DFT results

## cubic CoAl (Pm-3m, cubic), shear plane (110), shear direction [001], isotropic tension held at 2 GPa, remaining stresses relaxed, with the hydrostatically expanded crystal as the stress and strain reference
r2SCAN results
remark: run without spin, though a magnetic state lies lower at the highest stress
Cauchy shear stress τ under 21% shear deformation: 23.7 GPa
Cauchy shear stress τ under 24.5% shear deformation: 24.8 GPa
Cauchy shear stress τ under 28% shear deformation: 25.3 GPa
Cauchy shear stress τ under 31.5% shear deformation: 24.9 GPa
Cauchy shear stress τ under 35% shear deformation: 24.0 GPa

## cubic GaSb (F-43m, cubic), (111)[11-2] shear loading, all other σij = 0
r2SCAN results
Cauchy shear stress τ under 21% shear deformation: 3.85 GPa
Cauchy shear stress τ under 24.5% shear deformation: 4.01 GPa
Cauchy shear stress τ under 28% shear deformation: 4.08 GPa
Cauchy shear stress τ under 31.5% shear deformation: 4.07 GPa
Cauchy shear stress τ under 35% shear deformation: 3.99 GPa

## Ge (Fd-3m, cubic), periodically ordered alloy containing 1 Be_Ge per 16 Ge lattice sites, cell formula Ge15Be, SG F-43m, charge 0, shear plane (111), shear direction [11-2], other σij = 0
RPBE results
Cauchy shear stress τ under 1.4% shear deformation: 0.41 GPa
Cauchy shear stress τ under 3.5% shear deformation: 0.98 GPa
Cauchy shear stress τ under 7% shear deformation: 1.78 GPa
Cauchy shear stress τ under 10.5% shear deformation: 2.55 GPa
Cauchy shear stress τ under 14% shear deformation: 3.27 GPa
Cauchy shear stress τ under 17.5% shear deformation: 3.94 GPa